Crystal; System; Functional; Remark; Result
pristine Ni(111); ordered monolayer of the phosphonic acid C11H26NO3P (R-PO(OH)2 → RPO3H* + ½ H2, R = 11-aminoundecyl), coverage 4.81 molecules nm⁻², 1 per surface cell; rev-vdW-DF2; -; "number of gauche bonds in the tails 0 per cell; mean number of bonds to the surface 2 per molecule; mean bond length from the molecule's O to the surface's Ni 1.97 Å"
Si(111), with one OH on each top Si atom; ordered monolayer of the aminosilane C16H37NSi (O-H* + R-SiMe2(NMe2) → O-SiMe2R* + HNMe2, R = dodecyl), coverage 2.61 molecules nm⁻², 1 per surface cell; rev-vdW-DF2; -; "number of gauche bonds in the tails 0 per cell; mean number of bonds to the surface 1 per molecule; bond length from the molecule's Si to the surface's O 1.68 Å"
bare TiC(100) surface; ordered monolayer of the thiol C4H10S (R-SH → RS* + ½ H2, R = butyl), coverage 3.57 molecules nm⁻², 1 per surface cell; rev-vdW-DF2; -; "number of gauche bonds in the tails 0 per cell; mean number of bonds to the surface 3 per molecule; bond length from the molecule's S to the surface's C 1.81 Å; mean bond length from the molecule's S to the surface's Ti 2.53 Å"
pristine Rh(111); ordered monolayer of the thiol C6H5F9S (R-SH → RS* + ½ H2, R = 1H,1H,2H,2H-perfluorohexyl), coverage 2.68 molecules nm⁻², 1 per surface cell; rev-vdW-DF2; -; "number of gauche bonds in the tails 0 per cell; mean number of bonds to the surface 3 per molecule; mean bond length from the molecule's S to the surface's Rh 2.52 Å"
bare WC(0001), ending in W; ordered monolayer of the amine C8H19N (R-NH2 → RNH2*, R = octyl), coverage 4.55 molecules nm⁻², 1 per surface cell; rev-vdW-DF2; -; "number of gauche bonds in the tails 0 per cell; mean number of bonds to the surface 1 per molecule; bond length from the molecule's N to the surface's W 2.33 Å"
bare tetragonal SrTiO3(001), SrO-ended; ordered monolayer of the phosphonic acid C12H27O3P (R-PO(OH)2 → RPO3H* + H*, R = dodecyl, H* on a surface anion), coverage 4.95 molecules nm⁻², 3 per surface cell; rev-vdW-DF2; -; "number of gauche bonds in the tails 0 per cell; mean number of bonds to the surface 4 per molecule; mean bond length from the molecule's O to the surface's Sr 2.74 Å"
bare RuO2(110); ordered monolayer of the alcohol C8H18O (R-OH → RO* + H*, R = octyl, H* on a surface anion), 3.4 molecules per nm², 2 per cell; rev-vdW-DF2; "r2SCAN+rVV10's magnetism here may be an artefact; without spin, though the layer may be magnetic"; "number of gauche bonds in the tails 0 per cell; mean number of bonds to the surface 1 per molecule; mean bond length from the molecule's O to the surface's Ru 1.96 Å"
pristine Ag(111); ordered monolayer of the carboxylic acid C12H25NO2 (R-COOH → RCOO* + ½ H2, R = 11-aminoundecyl), coverage 3.97 molecules nm⁻², 2 per surface cell; rev-vdW-DF2; -; "number of gauche bonds in the tails 0 per cell; mean number of bonds to the surface 2.5 per molecule; mean bond length from the molecule's O to the surface's Ag 2.32 Å"